{"formula": "interstitial H beneath the N-terminated (10-11) surface of ε-TaN", "case": "8 H* per cell, areal density 9.5 nm⁻², weakest-binding one moved to its minimum-energy site in the first 2.15 Å under the surface, other H* staying adsorbed", "xc": "rev-vdW-DF2", "Δz of H from the topmost clean-surface atoms (positive outward) [Å]": -2.09, "distance between H and the closest Ta atom [Å]": 1.91, "distance between H and the closest N atom [Å]": 2.28, "nearest-neighbor H–H distance between this atom and the rest of the layer [Å]": 3.06, "AIM atomic charge q_H [e]": -0.47}
{"formula": "subsurface H interstitial in W(100)", "case": "1.2 H nm⁻², minimum-energy subsurface site no deeper than 2.15 Å", "xc": "rev-vdW-DF2", "Δz of H from the topmost clean-surface atoms (positive outward) [Å]": -1.23, "distance between H and the closest W atom [Å]": 1.79, "AIM atomic charge q_H [e]": -0.51}
{"formula": "IrSi(011) slab with one H atom substituted at the Ir site 0.8 Å below its Si-terminated surface", "case": "b<a<c, H to one side of the vacancy, vacancy creation included", "xc": "rev-vdW-DF2", "remark": "metastable, as the impurity lies lower away from the site", "Δz of H from the topmost clean-surface atoms (positive outward) [Å]": 0.39, "off-site relaxation distance of hydrogen [Å]": 1.91, "distance between H and the closest Ir atom [Å]": 1.63, "AIM atomic charge q_H [e]": -0.09, "maximum relaxation distance of any host atom [Å]": 0.26}
{"formula": "one substitutional hydrogen atom on the molybdenum sublattice 2.4 Å below the hexagonal MoSi2(10-11) surface terminated by silicon", "case": "H at the side of the vacancy, vacancy formation included", "xc": "rev-vdW-DF2", "Δz of H from the topmost clean-surface atoms (positive outward) [Å]": -1.55, "off-site relaxation distance of hydrogen [Å]": 1.52, "distance between H and the closest Mo atom [Å]": 1.74, "distance between H and the closest Si atom [Å]": 1.96, "AIM atomic charge q_H [e]": -0.33, "maximum relaxation distance of any host atom [Å]": 0.29}
{"formula": "subsurface interstitial H under the Co/Si-terminated CoSi2(110) surface", "case": "the most weakly bound atom of an adsorbed layer of 9.9 H atoms/nm² (8 per cell), with the others left on the surface, most stable site up to 2.15 Å deep", "xc": "rev-vdW-DF2", "Δz of H from the topmost clean-surface atoms (positive outward) [Å]": -0.94, "distance between H and the closest Co atom [Å]": 1.69, "distance between H and the closest Si atom [Å]": 1.71, "nearest-neighbor H–H distance between this atom and the rest of the layer [Å]": 2.15, "AIM atomic charge q_H [e]": -0.47}